Computed values

compound  space group  case  functional  remark  result  experiment
magnesium germanium arsenide  I$\bar{4}$2d  -  r²SCAN  -  volume 24.6 Å³/atom  -
Ag$_3$Sn  P6$_3$/mmc  (10$\bar{1}$0) in-plane biaxial strain of +1.6%  LDA  -  theoretical band gap 0.00 eV  unstrained Ag3Sn (Pmmn): band gap = 0 eV (a metal, no gap)
Hf4ZrMn5  P4/mmm  spins alternating (100) planes  PBEsol  -  volume 15.2 Å³/atom  -
PbNiC$_2$O$_6$  R$\bar{3}$m  at 5 gigapascals  HSE06  -  volume 11.1 Å³/atom  -
Ca$_4$SbSe$_2$Cl  I4/mmm  -  PBEsol  -  bulk modulus 43 GPa  -
TaHfW$_2$  Fm$\bar{3}$m  -  vdW-DF2  -  volume 18.8 Å³/atom  -
S  P21/c  -3.6% biaxial strain in the (100) plane  OFR2  -  theoretical band gap 2.28 eV  unstrained S (Fddd): band gap = 2.6 eV (300 K)
MgCd3TeSe3  R3m  -  MACE-MPA-0 (machine-learned potential)  -  bulk modulus 38 GPa  -
SrIrRhO6  P-31c  -  r²SCAN  -  density of states within about 0.4 eV of the Fermi level 0.532 states/eV per atom; spin polarisation near the Fermi level 24.32 %; largest spin moment on one atom 1.001 μB; energy relative to the P312 order -0.044 meV/atom  -
K$_2$MgCl$_2$I$_2$  I4/mmm  at 0.5 gigapascals  MN12-SX  -  theoretical smallest direct gap 4.856 eV; median energy of the optical transitions 9.162 eV  -
Ge$_2$Bi$_2$Te$_5$  Cm  -  r²SCAN  doubtful: the gap is so narrow that the bands may be inverted  mean electron mass 0.10 m_e  -
SrAu$_2$Se$_2$  C2/c  -  PBEsol  doubtful  mean electronic relative permittivity 12.28; long-wavelength refractive index (mean over directions) 3.504  -
Pd8InSn2  C2/m  -  r²SCAN  -  lowest optical phonon at the zone centre (negative if imaginary) 63.77 cm⁻¹  -
sodium hexafluoroaluminate  I4/mmm  -  vdW-DF-cx  -  mean electron mass 0.61 m_e  -
Sr$_2$RuFeO$_6$  C2/m  -  r²SCAN  -  volume 12.1 Å³/atom  -
Ti$_8$Co$_6$PdPt  P2/m  -  PBEsol  doubtful  density of states within about 0.4 eV of the Fermi level 1.210 states/eV per atom; spin polarisation near the Fermi level 2.19 %; largest spin moment on one atom 0.700 μB  -